First-principles data

With LDA, we obtain for a neutral Se vacancy (site 5 of 6) in In2Ga2SSe3 in P3m1 (48-atom cell, from the pure elements) (remark: doubtful: it includes the strain energy of another functional's geometry) a formation enthalpy of 3.15 eV.

With SG4, we obtain for a neutral Ag vacancy (site 2 of 5) in PtAg15 in P-6m2 (32-atom cell, Pt-rich) (remark: doubtful: it includes the strain energy of another functional's geometry) a formation enthalpy of 0.90 eV.

With optPBE-vdW, we obtain for a neutral vacancy on the Se sublattice (V<sub>Se</sub>) (site 3 of 3) in Pb<sub>3</sub>SnSSe<sub>3</sub> in Pmm2, no. 25 (32-atom supercell, elemental reference states) (remark: doubtful: it includes the strain energy of another functional's geometry) a formation enthalpy of 2.14 eV.

With LDA, we obtain for a neutral Ga self-interstitial (Ga<sub>i</sub>) in Y<sub>2</sub>Pt<sub>3</sub>PdGa<sub>2</sub> in P3m1, no. 156 (32-atom supercell, elemental reference states) (remark: doubtful: it includes the strain energy of another functional's geometry) a formation enthalpy of -0.45 eV.

With MACE-MPA-0 (machine-learned potential), we obtain for a neutral Ni-on-Ti antisite in TiNi2Al in P63/mmc (32-atom cell, from the pure elements) a formation enthalpy of 1.65 eV.

Calculations on a neutral Sr-on-Ba antisite (Sr<sub>Ba</sub>) in Ba<sub>2</sub>SrB<sub>2</sub>O<sub>6</sub> in C2/m, no. 12 (33-atom supercell, elemental reference states) with r²SCAN yield a formation enthalpy of 0.16 eV.

With SevenNet-l3i5 (machine-learned potential), we obtain for a neutral vacancy on the Ti sublattice (V<sub>Ti</sub>) (site 2 of 3) in Ti<sub>4</sub>Pt<sub>3</sub> in R-3, no. 148 (titanium-rich, 28 atoms/cell) a formation enthalpy of 1.32 eV.

Calculations on a neutral In-on-Sn antisite (In<sub>Sn</sub>) in Rh<sub>6</sub>In<sub>3</sub>B<sub>2</sub>Sn<sub>2</sub> in P-62m, no. 189 (26-atom supercell, elemental reference states) with MS-B86bl (remark: doubtful: it includes the strain energy of another functional's geometry) yield a formation enthalpy of 0.46 eV.

With MACE-MPA-0 (machine-learned potential), we obtain for neutral interstitial C (C<sub>i</sub>) in Sr<sub>8</sub>AuAs<sub>5</sub> in I-4, no. 82 (28-atom supercell, elemental reference states) a formation enthalpy of 3.04 eV.

With HSE, we obtain for a neutral Si vacancy (site 3 of 9) in SnGe4Si9 in R3m (42-atom cell, from the pure elements) (remark: doubtful: it includes the strain energy of another functional's geometry) a formation enthalpy of 4.17 eV.

Calculations on a neutral Hg vacancy (site 1 of 2) in Cd5Hg2Te7 in Cm (42-atom cell, from the pure elements) with GGA-PBEsol yield a formation enthalpy of 1.71 eV.

With r²SCAN, we obtain for a neutral In-on-P antisite (In<sub>P</sub>) (site 1 of 2) in In<sub>3</sub>AlP<sub>3</sub>As in Cm, no. 8 (32-atom supercell, elemental reference states) a formation enthalpy of 3.01 eV.